Compound, System, Method, Remark, Quadrupole coupling C_Q of ¹⁷O [MHz], Field-gradient asymmetry η
InGaZnO4 with an amorphous structure, "O atom (bonded to 1 Ga and 3 Zn; 2.59 Å from the defect) at an O vacancy (charge +2; the missing O was bonded to 2 Ga and 1 Zn; nearest metals Ga at 1.6 Å, Zn at 1.9 Å, Zn at 2.5 Å, Ga at 2.8 Å and Zn at 3.1 Å)", r²SCAN, such values missed their lab check; a learned potential made the glass; includes a lasting rearrangement of the glass, 1.89, 0.46